formula, space group, system, method, result
lithium magnesium oxide (Li₂Mg₄O₅), "P3̄m1, no. 164", -, the Bethe-Salpeter equation (on r²SCAN's bands), E_b^BSE (lowest singlet exciton) 0.598 eV; energy of the first bright exciton relative to the lowest singlet exciton 0.000 meV; total oscillator strength of the first bright excitonic transition 3.14 per nm³; first bright exciton's oscillator strength in its most strongly absorbed polarisation 9.4 per nm³; exciton singlet–triplet splitting 129.5 meV
Si₃OCl₄, "P2₁/m, no. 11", -, the Bethe-Salpeter equation (on r²SCAN's bands), E_b^BSE (lowest singlet exciton) 0.777 eV; energy of the first bright exciton relative to the lowest singlet exciton 0.000 meV; total oscillator strength of the first bright excitonic transition 1.06 per nm³; first bright exciton's oscillator strength in its most strongly absorbed polarisation 3.2 per nm³; exciton singlet–triplet splitting 149.2 meV
NaBaTeCl, "P4/nmm, no. 129", -, the Bethe-Salpeter equation (on r²SCAN's bands), E_b^BSE (lowest singlet exciton) 0.401 eV; energy of the first bright exciton relative to the lowest singlet exciton 173 meV; exciton singlet–triplet splitting 94.7 meV
Tl2BiClF4, P4/mmm, -, the Bethe-Salpeter equation (on r²SCAN's bands), E_b^BSE (lowest singlet exciton) 0.305 eV; energy of the first bright exciton relative to the lowest singlet exciton 0.000 meV; total oscillator strength of the first bright excitonic transition 0.15 per nm³; first bright exciton's oscillator strength in its most strongly absorbed polarisation 0.5 per nm³
BPO₄, "Pc, no. 7", gap: G0W0, the Bethe-Salpeter equation (on r²SCAN's bands), E_b^BSE (lowest singlet exciton) 1.237 eV; energy of the first bright exciton relative to the lowest singlet exciton 661 meV; energy of the first non-dark singlet exciton relative to the lowest singlet 402 meV; exciton singlet–triplet splitting 323.6 meV
cesium zirconium oxide (Cs₂Zr₃O₇), "P1̄, no. 2", gap: G0W0, the Bethe-Salpeter equation (on r²SCAN's bands), E_b^BSE (lowest singlet exciton) 1.312 eV; energy of the first bright exciton relative to the lowest singlet exciton 15 meV; energy of the first non-dark singlet exciton relative to the lowest singlet 0.000 meV; total oscillator strength of the first bright excitonic transition 0.13 per nm³; first bright exciton's oscillator strength in its most strongly absorbed polarisation 0.4 per nm³; exciton singlet–triplet splitting 93.8 meV
hexagonal ZnTiO₃, -, -, the Bethe-Salpeter equation (on r²SCAN's bands), E_b^BSE (lowest singlet exciton) 0.549 eV; energy of the first bright exciton relative to the lowest singlet exciton 24 meV; energy of the first non-dark singlet exciton relative to the lowest singlet 24 meV; total oscillator strength of the first bright excitonic transition 0.12 per nm³; first bright exciton's oscillator strength in its most strongly absorbed polarisation 0.2 per nm³; exciton singlet–triplet splitting 119.8 meV
ordered NaTa₀.₅Nb₀.₅O₃, "R3, no. 146", gap: G0W0, the Bethe-Salpeter equation (on r²SCAN's bands), E_b^BSE (lowest singlet exciton) 1.609 eV; energy of the first bright exciton relative to the lowest singlet exciton 128 meV; energy of the first non-dark singlet exciton relative to the lowest singlet 0.000 meV; total oscillator strength of the first bright excitonic transition 0.68 per nm³; first bright exciton's oscillator strength in its most strongly absorbed polarisation 1.0 per nm³; exciton singlet–triplet splitting 233.5 meV